PBEsol predicts that the sodium lithium copper fluoride NaLiCuF6 (P312, No. 149) has a cell length a of 5.032 Å, a unit-cell parameter c of 4.964 Å, a ρ of 3.165 g/cm³ and an average distance from each atom to its closest neighbor of 1.907 Å.
BLYP gives the Ni-Cu compound Ni3Cu5 (P4mm, No. 99) (remark: doubtful: it includes the strain energy of another functional's geometry) a ΔEf of 0.07 eV/atom.
r2SCAN predicts that the Ba-Bi compound BaBi (P6_3/mmc, No. 194) has a volume per atom of 45.5 A^3/atom.
TPSSh gives the sodium strontium antimonide NaSrSb (P6_3/mmc, No. 194) (+0.5% uniaxial strain along [1-100]) a volume per atom of 32.2 A^3/atom.
WC gives AuInGeSe4 (I-4, No. 82) a bulk modulus B of 39 GPa.
r2SCAN gives MnCoTiSi2 (I-4m2) a calculated E_gap of 0.00 eV.
PBEsol predicts that the Sr-Ni-Ga compound SrNiGa2 (Cmcm, No. 63) has a density of electronic states g(E) within roughly 0.2 eV on either side of the Fermi level of 0.602 states/eV per atom.
PET-OMat-S (machine-learned potential) gives the Mg-Ir-Ga compound Mg2Ir2Ga3 (C2/m, No. 12) (+2.4% biaxial strain in the (001) plane, other dimensions held) a ΔE vs. the undeformed cell of 11.22 meV per atom and an average of the two in-plane principal stresses (tension taken as positive) of 4.035 GPa.
HSE06 predicts that Cu2ZnCdGa2S6 (P1, No. 1) (-2.4% biaxial strain in the (001) plane) has a volume per atom of 19.5 A^3/atom.
rMS-RPBEl gives Bi2TeSeS (C2/m, No. 12) (remark: doubtful: it includes the strain energy of another functional's geometry) a ΔEf of -0.24 eV/atom.
r2SCAN predicts that the scandium bismuth iron oxide ScBi2FeO6 (R-3, No. 148) has a ρ of 7.749 g/cm³, an average distance from each atom to its closest neighbor of 2.119 Å, a cell length a of 5.662 Å, a unit-cell parameter c of 14.23 Å and a ⟨dNN⟩ (Sc site, 6-fold coordination) of 2.109 Å.
PBEsol predicts that the zirconium boride Zr3B2 (P4/mbm, No. 127) has an elastic tensor component C33 of 226.9 GPa, an elastic tensor component C44 of 96.70 GPa, a Poisson's ratio (Hill) of 0.279, a polycrystalline P-wave velocity of 6.274 km s⁻¹, a polycrystalline transverse sound velocity of 3.474 km s⁻¹ and a Debye temperature derived from elastic moduli of 470.3 K.
LDA gives C26H18N4Ni (Cmc2_1, No. 36) (at 1.5 GPa) a mh* (harmonic average over directions) of 2.701 m0.
PBEsol gives Cs4K2SbP (P-6m2, No. 187) (remark: doubtful: the gap is so narrow that the bands may be inverted) a CBM effective mass of 0.16 m0.
GLLB-SC gives HfO2 (P42/nmc) (+1.6% uniaxial strain along [110], other dimensions held) (remark: doubtful) a mh* (harmonic average over directions) of 1.592 m0.
r2SCAN predicts that the Cu-Co-Ni compound Cu6CoNi (P-6m2, No. 187) has a net magnetization of 0.24 μB per atom.
PBEsol predicts that the La-Ag-Au-Sn compound La2AgAuSn4 (Amm2, No. 38) has a ΔEf of -0.57 eV/atom.
TPSS gives Sr2Mo3O8 (C2/m) a density of electronic states g(E) within roughly 0.4 eV on either side of the Fermi level of 0.180 states/eV per atom.
HSE06 gives the copper indium aluminum oxide Cu2InAlO4 (P2/m, No. 10) (-0.5% biaxial strain in the (100) plane) a calculated E_gap of 2.10 eV.
r2SCAN predicts that the V-Pd-Cu compound V3PdCu (I4mm, No. 107) (+1.5% biaxial strain in the (001) plane) has a cell length a of 3.067 Å, a unit-cell parameter c of 14.24 Å, a ρ of 8.004 g/cm³, an average distance from each atom to its closest neighbor of 2.581 Å, a d_min(V–first shell) of 2.559 Å and a longest V bond length in the first coordination shell of 3.067 Å.
r²SCAN+D3(BJ) gives HF3 (P21/m) (remark: doubtful: it relaxed to a cell whose proportions differ from the given one's by over 8%) a calculated direct band gap of 3.645 eV.
PET-MAD-S 1.6 (machine-learned potential) predicts that TiMoS2Te2 (P-6m2) (remark: doubtful: it includes the strain energy of another functional's geometry) has a ΔEf of -0.74 eV/atom.
optPBE-vdW gives Ti6C3N2 (C2/m) a density of electronic states g(E) within roughly 0.4 eV on either side of the Fermi level of 0.375 states/eV per atom.
MACE-MPA-0 (machine-learned potential) gives the yttrium aluminum tantalum oxide YAlTa2O8 (I-4, No. 82) a volume per atom of 11.1 A^3/atom.